{"formula": "MoPt2-type VPt2", "xc": "r2SCAN, from the Fermi surface", "mean plasma frequency [eV]": 4.26}
{"formula": "Y2Cu2Sn", "sg": "P4/mbm", "xc": "r2SCAN, from the Fermi surface", "mean plasma frequency [eV]": 3.93}